Calculated properties

[DFT-r2SCAN] Al5Ag4Ni (P3m1, trigonal), -3% biaxial strain parallel to (0001), zero out-of-plane strain: calculated energy band gap = 0.0 eV
[DFT-PBEsol] RbLuO2 (R-3m, rhombohedral), constrained to the LuAuO2 lattice: calculated energy band gap = 0.0 eV
[HISS] NbTi2Hf2N5 (R-3m, rhombohedral): calculated energy band gap = 0.0 eV
[DFT-HSE06] Pb2ZrCaO6 (F-43m, cubic): calculated energy band gap = 4.2 eV
[PBEsol+DMFT] CrNb8 (I4/mmm, tetragonal): calculated energy band gap = 0.0 eV
[HISS] MoTaN2 (Pmm2, orthorhombic), ordered, space group Pmm2, 50% unlike pairs: calculated energy band gap = 0.0 eV
[DFT-HSE06] stannite Cu2ZnSiTe4 (I-42m): calculated energy band gap = 1.1 eV; vs measured: band gap = 1.47 eV (tetragonal)
[DFT-PBEsol] Ag3YGa2Se6 (I-4): calculated energy band gap = 0.8 eV